DFT results

DD-RSH-CAM run on paraelectric BaAl2O4, P atom occupying an O lattice site (P_O) (5-fold site), 1 in 24 finished: calculated E_gap (HOMO-LUMO) = 2.784 eV, total spin moment m_s of the cell = 1 μ_B, maximum atom-resolved spin moment = 0.357 μ_B
vdW-DF2 run on Pt2NiCuAl2 (R3m), neutral Cu monovacancy (V_Cu), 24-atom cell, from the pure elements (remark: doubtful: it includes the strain energy of another functional's geometry) finished: defect formation enthalpy ΔH_f = 0.07 eV
r²SCAN run on Ba2AlSiP (P21/m), (010) surface, 13.0 Å film finished: calculated band gap E_g = 0.45 eV
r²SCAN+rVV10 run on CrIr (Cmmm) finished: mean atomic volume = 12.7 Å^3/atom
r²SCAN run on MnFeAl2, (110) film, about 8 Å thick, with Ru for the outermost Fe (remark: doubtful) finished: total magnetic moment per atom = 1.13 μB per atom
sX-LDA run on SiSe2 (P21/c) finished: calculated largest eigenvalue gap in the neighborhood of the Fermi level = 2.566 eV, calculated E_gap (HOMO-LUMO) = 2.566 eV; vs experiment: SiSe2 (phase not stated): band gap 2.4 eV
r²SCAN run on SiO2 (C2/m), Mg atom occupying a Si lattice site (Mg_Si) (site 1 of 2), 1 in 12 finished: total spin moment m_s of the cell = 2 μ_B, maximum atom-resolved spin moment = 0.346 μ_B
HSE run on Ti7GaN2 (Fm-3m), H atom occupying a N lattice site (H_N), 1 in 8 (remark: doubtful: the average over energy may be far from the value at the Fermi level itself, and can even change the other way) finished: average DOS within approximately ±0.4 eV of the Fermi level = 0.611 states/eV per atom